Computed values

We ran rVV10 on PtS2Se2Sn (space group P-3m1, No. 164) (remark: doubtful: it relaxed to a cell whose proportions differ from the given one's by over 8%) and found that its density of states within about 0.4 eV of the Fermi level is 0.220 states/eV per atom. When Mo2V3 (space group Fmmm, No. 69) is calculated with rev-vdW-DF2, the density of states within about 0.4 eV of the Fermi level is 1.070 states/eV per atom. When Ba2La2AsP (space group Imma) is calculated with hybrid DFT (HSE06), the density of states within about 0.4 eV of the Fermi level is 0.645 states/eV per atom. We ran optB88-vdW on CN5Nb6 (space group P-6m2, No. 187) and found that its density of states within about 0.4 eV of the Fermi level is 0.304 states/eV per atom. We ran DFT (PBEsol) on Ge4Pb3 (space group R-3m, No. 166) and found that its density of states within about 0.4 eV of the Fermi level is 0.186 states/eV per atom, its shear modulus (Hill average) is 20.37 GPa, its Young's modulus (Hill average) is 52.83 GPa, its elastic constant C11 is 73.60 GPa, its elastic constant C12 is 27.82 GPa and its elastic constant C13 is 27.23 GPa. When Ge7SiSn4 (space group P3m1, No. 156) ((0001) in-plane biaxial strain of -3%, no out-of-plane cell relaxation) is calculated with MS2 (remark: doubtful), the density of states within about 0.4 eV of the Fermi level is 0.172 states/eV per atom. We ran r²SCAN+rVV10 on Mo2Te8TiV (space group Pmm2, No. 25) and found that its density of states within about 0.4 eV of the Fermi level is 0.519 states/eV per atom, its spin polarisation near the Fermi level is -7.28 % and its largest spin moment on one atom is 1.287 μB. We ran r²SCAN+SOC on ordered NbAs0.125P0.875 (space group Cmm2, No. 35) (biaxial ε∥ = -0.8%, (010) plane) and found that its density of states within about 0.4 eV of the Fermi level is 0.219 states/eV per atom, its energy relative to the unstrained cell is 2.082 meV/atom and its mean in-plane stress, positive in tension is -2.617 GPa. When Nb3MoV8 (space group P-4m2) is calculated with DFT (r2SCAN), the density of states within about 0.4 eV of the Fermi level is 1.144 states/eV per atom, the highest zone-centre vibration of the computed cell is 370.8 cm⁻¹ and the energy of mixing from NbV2 and MoV2 in the Fd-3m structure is -17.60 meV/atom. When TaNb2AlB8 (space group P6/mmm) is calculated with DFT (PBEsol), the density of states within about 0.4 eV of the Fermi level is 0.239 states/eV per atom, the shear modulus (Hill average) is 173.1 GPa, the Young's modulus (Hill average) is 424.9 GPa, the elastic constant C11 is 592.3 GPa, the elastic constant C12 is 77.25 GPa and the elastic constant C13 is 146.3 GPa. When Ni3Bi (space group Fmmm) is calculated with DFT (r2SCAN), the density of states within about 0.4 eV of the Fermi level is 0.944 states/eV per atom and the highest zone-centre vibration of the computed cell is 228.4 cm⁻¹. When ordered NiMo0.5W0.5Ge2Si2 (space group C222, No. 21) is calculated with DFT-LDA, the density of states within about 0.4 eV of the Fermi level is 0.688 states/eV per atom. When Ba2CaMg (space group Imm2, No. 44) is calculated with DFT (r2SCAN), the density of states within about 0.4 eV of the Fermi level is 0.929 states/eV per atom and the highest zone-centre vibration of the computed cell is 135.3 cm⁻¹. We ran vdW-DF-C09 on Ba2Si6Sr (space group R-3, No. 148) and found that its density of states within about 0.4 eV of the Fermi level is 0.285 states/eV per atom and its energy of mixing from BaSi2 and SrSi2 in the P-3m1 structure is 4.595 meV/atom. When Co3IrNi (space group Cm, No. 8) is calculated with DFT (PBEsol), the density of states within about 0.4 eV of the Fermi level is 1.411 states/eV per atom, the spin polarisation near the Fermi level is -16.58 %, the shear modulus (Hill average) is 120.5 GPa, the Young's modulus (Hill average) is 308.6 GPa, the highest zone-centre vibration of the computed cell is 254.2 cm⁻¹ and the largest spin moment on one atom is 1.521 μB. When GaIn2NSb2 (space group P-4m2, No. 115) is calculated with DFT (r2SCAN), the density of states within about 0.4 eV of the Fermi level is 0.221 states/eV per atom. When HfTi5N6 (space group P-6m2) is calculated with r²SCAN+SOC, the density of states within about 0.4 eV of the Fermi level is 0.357 states/eV per atom. When ordered GeS0.5Se1.5 (space group P-1, No. 2) (constrained to the Hf2SSe3 lattice) is calculated with DFT (PBEsol), the density of states within about 0.4 eV of the Fermi level is 0.463 states/eV per atom. We ran mBEEF on Ba3Fe2O9Pb (space group P-3m1, No. 164) (remark: not the ground state) and found that its density of states within about 0.4 eV of the Fermi level is 0.125 states/eV per atom, its spin polarisation near the Fermi level is 60.23 % and its largest spin moment on one atom is 3.450 μB. We ran DFT-LDA on PSe2Zr2 (space group C2/m, No. 12) and found that its density of states within about 0.4 eV of the Fermi level is 0.336 states/eV per atom. When InTe (space group Fm-3m) is calculated with DFT (r2SCAN), the density of states within about 0.4 eV of the Fermi level is 0.405 states/eV per atom. When PdAg (space group Pmma) is calculated with LDA (VWN), the density of states within about 0.4 eV of the Fermi level is 0.651 states/eV per atom. We ran vdW-DF3-opt2 on Ni6Si4Ta (space group P-6m2, No. 187) and found that its density of states within about 0.4 eV of the Fermi level is 0.472 states/eV per atom. We ran optB86b-vdW on ordered PtS0.6SeTe0.4 (space group P3m1, No. 156) (at 8 GPa) and found that its density of states within about 0.4 eV of the Fermi level is 0.295 states/eV per atom. When Al3Cu2Sn (space group Fmm2, No. 42) is calculated with DFT (r2SCAN), the density of states within about 0.4 eV of the Fermi level is 0.260 states/eV per atom, the highest zone-centre vibration of the computed cell is 284.4 cm⁻¹ and the energy of mixing from Al2Cu and Sn2Cu in the I4/mcm structure is 50.67 meV/atom. When HfInRu2 (space group Immm, No. 71) is calculated with DFT (r2SCAN), the density of states within about 0.4 eV of the Fermi level is 0.907 states/eV per atom. We ran BEEF-vdW on B2 MgSc (space group Pm-3m) and found that its density of states within about 0.4 eV of the Fermi level is 1.133 states/eV per atom. When MgN2Nb (space group R-3m, No. 166) is calculated with rev-vdW-DF2, the density of states within about 0.4 eV of the Fermi level is 0.348 states/eV per atom. When geversite (PtSb2) ((001) in-plane biaxial strain of -2.25%, no out-of-plane cell relaxation) is calculated with mBEEF, the density of states within about 0.4 eV of the Fermi level is 0.125 states/eV per atom, the energy relative to the unstrained cell is 23.54 meV/atom and the mean in-plane stress, positive in tension is -8.040 GPa. We ran DFT (PBEsol) on NY5 (space group C2/m, No. 12) and found that its density of states within about 0.4 eV of the Fermi level is 1.076 states/eV per atom. We ran DFT-LDA on antiperovskite Cr3NPt and found that its density of states within about 0.4 eV of the Fermi level is 1.266 states/eV per atom. When ordered GdCoSi1.5Ge1.5 (space group C2, No. 5) is calculated with DFT (PBEsol), the density of states within about 0.4 eV of the Fermi level is 0.400 states/eV per atom, the spin polarisation near the Fermi level is -19.66 %, the shear modulus (Hill average) is 66.02 GPa, the Young's modulus (Hill average) is 167.3 GPa, the highest zone-centre vibration of the computed cell is 414.1 cm⁻¹ and the largest spin moment on one atom is 6.920 μB.